Simulation summary

Compound	Space group	Case	Functional	Remark	Result
tetragonal Pt4SeS3	P-4m2	evaluated at temperature T = 300 K	r2SCAN meta-GGA	-	ω at 50% κ_ph accumulation (100 nm grains) 80 cm⁻¹; ω at 90% κ_ph accumulation (100 nm grains) 141 cm⁻¹
orthorhombic Sn2SeS	Pmn2_1	electron carriers	r2SCAN + SOC	The undoped crystal's own electrons and holes change the coefficient by 10 μV/K or more up to 10¹⁸ per cm³ at 900 K, and the second set's often at heavier doping and lower temperature too. Those values hang on the gap, and on giving electrons and holes the same relaxation time. r2SCAN usually makes a gap too narrow. HSE06 gives these bands a gap of 1.01 eV	maximum S²σ/τ at 300 K for abs(S) ≥ 100 μV/K 4.5 ×10¹⁰ W/(m K² s)